Simulation summary

[DFT-r2SCAN] Al1 Nb5 (Cmmm): net spin moment = 0.00 μB/atom
[HSE06+D3] WMo7F48 (Immm): computed band-gap energy = 6.13 eV
[DFT-HSE06] As1 In3 Te3 (Cm): computed band-gap energy = 0.44 eV
[DFT-HSE06] O4 P1 Tl1 Zn1 (P2₁): computed band-gap energy = 5.08 eV
[r²SCAN+rVV10] defect chalcopyrite CdGa2Te4 (I-4): mass density = 5.66 g/cm3, decomposition energy (negative if stable) = -16 meV atom⁻¹, energy of cohesion = 2.93 eV per atom [experiment: density = 5.77 g/cm³ (defect chalcopyrite)]
[DFT-HSE06] Mg1 O3 Se1 (C2/c): net spin moment = 0.00 μB/atom
[r²SCAN+U] Cr1 O6 Sb1 Ti1 (P4₂nm): mass density = 5.47 g/cm3, decomposition energy (negative if stable) = 2 meV atom⁻¹
[DFT-r2SCAN] B1 Ba3 O7 P1 (P6₃mc): net spin moment = 0.00 μB/atom
[DFT-r2SCAN] Cd2 Hg2 Te5 Zn1 (I4̄m2): volume = 33.9 Å³ per atom
[DFT-r2SCAN] ScNi3Si2 (C2/m): elastic shear modulus = 79 GPa, modulus of elasticity in tension = 204 GPa
[r²SCAN+rVV10] Sb4O5Br2 (P21/c): E_form = -1.30 eV per atom
[r²SCAN+rVV10] S28 Si5 Y12 (P1): net spin moment = 0.00 μB/atom